Calculated properties

MoTa2Si6 (space group C222); optB88-vdW (remark: doubtful: it includes the strain energy of another functional's geometry); ΔEf -0.3 eV atom⁻¹